We ran OFR2 on Mn-site Fe (Fe$_\text{Mn}$) in tetragonal TiVCrMn intermetallic [P4mm] (1 in 8) (remark: doubtful: it includes the strain energy of another functional's geometry) and found that its substitution energy E$_{sub}$ is -0.22 eV. When Se-site Cl (Cl$_\text{Se}$) (next to 4 Zn) in orthorhombic ordered Cd$_{0.25}$Zn$_{0.75}$Se$_{0.5}$Te$_{0.5}$ [Pmm2] (1 in 8) is calculated with DFT (LDA) (remark: doubtful: it includes the strain energy of another functional's geometry), the substitution energy E$_{sub}$ is 0.87 eV.